DFT results

GaIn₂P₂As (space group I-4m2), biaxially strained by +3% in the (001) plane
functional: GGA-PBEsol
E_strained − E_unstrained: 11.96 meV/atom
mean biaxial stress (tension positive): 2.563 GPa

IrCdRbBr₄Cl₂ (space group C2), biaxially strained by +3.6% in the (100) plane
functional: r²SCAN
E_strained − E_unstrained: 5.443 meV/atom
mean biaxial stress (tension positive): 0.628 GPa

AlIn3P3Sb (space group Pm), -2.4% uniaxial strain along [100]
functional: PET-MAD-S 1.6 (machine-learned potential)
E_strained − E_unstrained: 2.459 meV/atom
σ (uniaxial, tension positive): -1.218 GPa

Heusler Co₂FeGe (space group Fm-3m), +1.6% [111] uniaxial strain
functional: MACE-MPA-0 (machine-learned potential)
E_strained − E_unstrained: 3.032 meV/atom
σ (uniaxial, tension positive): 5.036 GPa

Ga₃InNP₂As (space group Pmm2), biaxially strained by +1.5% in the (001) plane
functional: GGA-PBEsol
E_strained − E_unstrained: 3.393 meV/atom
mean biaxial stress (tension positive): 1.839 GPa

ordered AlP₀.₅As₀.₂₅Sb₀.₂₅ (space group R3m), biaxially strained by -1.5% in the (0001) plane
functional: r²SCAN+D3(BJ)
E_strained − E_unstrained: 5.672 meV/atom
mean biaxial stress (tension positive): -2.696 GPa

Co₃TaTi₄ (space group P4/mmm), +1.6% [110] uniaxial strain
functional: PET-OMat-S (machine-learned potential)
E_strained − E_unstrained: 1.398 meV/atom
σ (uniaxial, tension positive): 1.967 GPa

Al₂Ga₂BP₅ (space group R3m), biaxially strained by +1% in the (10-10) plane
functional: r²SCAN
E_strained − E_unstrained: 2.391 meV/atom
mean biaxial stress (tension positive): 2.026 GPa

stannite CdCu₂GeSe₄, biaxially strained by -3.6% in the (001) plane, cell otherwise fixed
functional: GGA-PBEsol
E_strained − E_unstrained: 29.41 meV/atom
mean biaxial stress (tension positive): -6.282 GPa

gamma-TeO₂, -2.4% [100] uniaxial strain
functional: GGA-PBEsol
E_strained − E_unstrained: 1.350 meV/atom
σ (uniaxial, tension positive): -1.174 GPa

GaInO₃ II, -2.25% [11-20] uniaxial strain
functional: DFT-LDA
E_strained − E_unstrained: 3.358 meV/atom
σ (uniaxial, tension positive): -4.254 GPa

Sr₂SiF₈ (space group C2/m), +1% [001] uniaxial strain
functional: DFT-LDA
E_strained − E_unstrained: 0.526 meV/atom
σ (uniaxial, tension positive): 1.239 GPa

ordered Zr₀.₅Ti₀.₅PtSi (space group P-4m2), biaxially strained by -1.5% in the (001) plane
functional: DFT-LDA
E_strained − E_unstrained: 5.938 meV/atom
mean biaxial stress (tension positive): -3.528 GPa

In₂BP₃ (space group I-4m2), biaxially strained by -3.6% in the (001) plane, cell otherwise fixed
functional: rev-vdW-DF2
E_strained − E_unstrained: 30.21 meV/atom
mean biaxial stress (tension positive): -6.992 GPa

TiO2(B) (space group C2/m), +2.25% shear strain between [001] and [010]
functional: GGA-PBEsol
E_strained − E_unstrained: 1.098 meV/atom
τ: 1.326 GPa

Al₆GaBN₈ (space group P-4m2), biaxially strained by +2% in the (001) plane
functional: GGA-PBEsol
E_strained − E_unstrained: 7.029 meV/atom
mean biaxial stress (tension positive): 5.599 GPa